First-principles data

Si3C2Ge (space group Cmc21)
functional: GGA-PBEsol
maximum first-shell bond length around carbon: 1.947 Å